{"formula": "Fe2GeSi", "sg": "P21", "xc": "MACE-MPA-0 (machine-learned potential)", "remark": "without LO-TO splitting", "top zone-centre optical mode [1/cm]": 347}
{"formula": "PdSeS", "sg": "No. 14", "xc": "DFT (PBEsol)", "remark": "without LO-TO splitting", "top zone-centre optical mode [1/cm]": 426}
{"formula": "NbWMoC3", "sg": "No. 38", "xc": "PET-OMat-S (machine-learned potential)", "remark": "without LO-TO splitting", "top zone-centre optical mode [1/cm]": 623}
{"formula": "CoMnAs2", "sg": "No. 31", "xc": "SevenNet-0 (machine-learned potential)", "remark": "without LO-TO splitting", "top zone-centre optical mode [1/cm]": 261}
{"formula": "InBNSb", "sg": "No. 156", "xc": "PET-OMAD-S (machine-learned potential)", "remark": "without LO-TO splitting", "top zone-centre optical mode [1/cm]": 844}
{"formula": "PdAuSn8", "sg": "No. 21", "xc": "DFT (PBE)", "remark": "without LO-TO splitting", "top zone-centre optical mode [1/cm]": 144}
{"formula": "graphite (C)", "sg": "P63/mmc", "experiment": "highest zone-centre phonon = 1588 cm⁻¹ (graphite, E2u intralayer mode, IR active, infrared reflectance)", "xc": "r²SCAN+rVV10", "remark": "without LO-TO splitting", "top zone-centre optical mode [1/cm]": 1607}
{"formula": "CdInAlO4", "sg": "No. 160", "xc": "DFT (PBEsol)", "remark": "without LO-TO splitting", "top zone-centre optical mode [1/cm]": 672}
{"formula": "PtNiAl3", "sg": "No. 156", "xc": "DFT (PBEsol)", "remark": "without LO-TO splitting", "top zone-centre optical mode [1/cm]": 383}
{"formula": "As4P3I3", "sg": "Cm", "xc": "PET-OMat-S+D3(BJ) (machine-learned potential)", "remark": "without LO-TO splitting", "top zone-centre optical mode [1/cm]": 362}
{"formula": "ordered In0.2Al0.8Sb", "sg": "No. 44", "xc": "PET-OMat-S (machine-learned potential)", "remark": "without LO-TO splitting", "top zone-centre optical mode [1/cm]": 308}
{"formula": "Zr2PtNi", "sg": "No. 11", "xc": "MACE-MPA-0 (machine-learned potential)", "remark": "without LO-TO splitting", "top zone-centre optical mode [1/cm]": 181}
{"formula": "Na3I2Br", "sg": "P-6m2", "xc": "PET-OMat-S (machine-learned potential)", "remark": "without LO-TO splitting", "top zone-centre optical mode [1/cm]": 188}
{"formula": "TiTa3C3", "sg": "No. 160", "xc": "PET-MAD-S 1.6 (machine-learned potential)", "remark": "without LO-TO splitting", "top zone-centre optical mode [1/cm]": 692}
{"formula": "ZnTlGaO4", "sg": "No. 160", "xc": "SevenNet-0+D3(BJ) (machine-learned potential)", "remark": "without LO-TO splitting", "top zone-centre optical mode [1/cm]": 597}
{"formula": "Cu2InAlO4", "sg": "No. 166", "xc": "DFT (PBEsol)", "remark": "without LO-TO splitting", "top zone-centre optical mode [1/cm]": 748}
{"formula": "Ta6CN5", "sg": "No. 38", "xc": "DFT (PBE)", "remark": "without LO-TO splitting", "top zone-centre optical mode [1/cm]": 752}
{"formula": "CaGa2GeTe", "sg": "No. 186", "xc": "DFT (PBE)", "remark": "without LO-TO splitting", "top zone-centre optical mode [1/cm]": 236}
{"formula": "ZrTiN", "sg": "No. 31", "xc": "DFT-LDA", "remark": "without LO-TO splitting", "top zone-centre optical mode [1/cm]": 605}
{"formula": "ordered PbS0.8Se0.2", "sg": "No. 166", "xc": "PET-MAD-S 1.6 (machine-learned potential)", "remark": "without LO-TO splitting", "top zone-centre optical mode [1/cm]": 250}
{"formula": "YbTlSSe", "sg": "R3m", "xc": "PET-OMat-S (machine-learned potential)", "remark": "doubtful: it relaxed to a cell whose proportions differ from the given one's by over 8%; without LO-TO splitting", "top zone-centre optical mode [1/cm]": 224}
{"formula": "W2MoSi6", "sg": "No. 12", "xc": "MACE-MPA-0 (machine-learned potential)", "remark": "without LO-TO splitting", "top zone-centre optical mode [1/cm]": 397}
{"formula": "Ga2Al2GeO8", "sg": "No. 12", "xc": "DFT (PBEsol)", "remark": "without LO-TO splitting", "top zone-centre optical mode [1/cm]": 813}
{"formula": "GaAl3As3Sb", "sg": "No. 8", "xc": "DFT-LDA", "remark": "without LO-TO splitting", "top zone-centre optical mode [1/cm]": 360}